DFT results

r2SCAN gives Ba₂PtCu₃Sb₄ (P-4m2, #115) a DOS at EF of 0.40 per eV per atom.

r²SCAN+U gives ZnNiRhO₄ (Imma, #74) a DOS at EF of 0.37 per eV per atom.

r2SCAN gives Sr₁₂Zn₅In (Immm, #71) a DOS at EF of 0.69 per eV per atom.

r2SCAN predicts that Ta₂Rh₅Pt (Pbam, #55) has a DOS at EF of 0.55 per eV per atom.

r2SCAN gives Lu7Pd2Te2 (Imm2) a DOS at EF of 0.77 per eV per atom.

r²SCAN+rVV10 predicts that La₄SiSb₂ (I-42d, #122) has a DOS at EF of 0.93 per eV per atom.

r2SCAN gives CaSc₂Co₉ (R-3m, #166) a DOS at EF of 0.84 per eV per atom.

r²SCAN+rVV10 predicts that Y₆AlBi₂ (P-62m, #189) has a DOS at EF of 0.70 per eV per atom.

r2SCAN gives Hf₂ZrZn₃ (P4/mmm, #123) a DOS at EF of 0.19 per eV per atom.

r2SCAN gives La₃Si₅ (Cmcm, #63) a DOS at EF of 0.54 per eV per atom.

r2SCAN gives Sc₅Pt₉Ge₇ (P-6, #174) a DOS at EF of 0.19 per eV per atom.

r²SCAN+rVV10 predicts that Y5Te4S (I4/mmm) has a DOS at EF of 0.40 per eV per atom.

r2SCAN gives V₂FeRh₅ (Pbam, #55) a DOS at EF of 0.59 per eV per atom.

r²SCAN+rVV10 gives AuInTe (P3m1, #156) a DOS at EF of 0.36 per eV per atom.

r2SCAN gives Ni₂Cu₃ (R-3m, #166) a DOS at EF of 0.85 per eV per atom.

r²SCAN+rVV10 predicts that Rb₂SrTlSb₂ (Pmc2₁, #26) has a DOS at EF of 0.16 per eV per atom.

r²SCAN+rVV10 predicts that Ge₂Se₃ (R-3m, #166) has a DOS at EF of 0.44 per eV per atom.

r2SCAN predicts that Ca3Mg2Al9 (Immm) has a DOS at EF of 0.37 per eV per atom.

r2SCAN gives Mg3In11 (Immm) a DOS at EF of 0.39 per eV per atom.

r2SCAN gives Mn₂ScZrS₆ (R3, #146) a DOS at EF of 0.22 per eV per atom.

r2SCAN predicts that MnPd₉Ga₂ (P4/mmm, #123) has a DOS at EF of 0.74 per eV per atom.

r2SCAN predicts that MnPd₈Sn₂ (Immm, #71) has a DOS at EF of 0.33 per eV per atom.

r2SCAN predicts that TaSnSb (Fddd, #70) has a DOS at EF of 0.40 per eV per atom.

r2SCAN predicts that YPdPt₄Al₂ (I4/mmm, #139) has a DOS at EF of 0.20 per eV per atom.

r2SCAN predicts that La₂CuSn₃ (Cm, #8) has a DOS at EF of 0.59 per eV per atom.

r2SCAN gives Mg₂TiPd₃ (Cmmm, #65) a DOS at EF of 0.62 per eV per atom.

r2SCAN gives HfNiRh₂ (P4/mmm, #123) a DOS at EF of 0.76 per eV per atom.

r2SCAN gives Sc₆Sn₂Si (P-62m, #189) a DOS at EF of 0.45 per eV per atom.

r2SCAN gives VAgGa (P4/nmm, #129) a DOS at EF of 0.46 per eV per atom.

r2SCAN predicts that Y₂IrCu (P4/mmm, #123) has a DOS at EF of 0.58 per eV per atom.

r²SCAN+rVV10 gives Ba₈As₅Se (I-4, #82) a DOS at EF of 0.81 per eV per atom.

r2SCAN gives La₃Ni₂Al₂ (Pbcm, #57) a DOS at EF of 0.76 per eV per atom.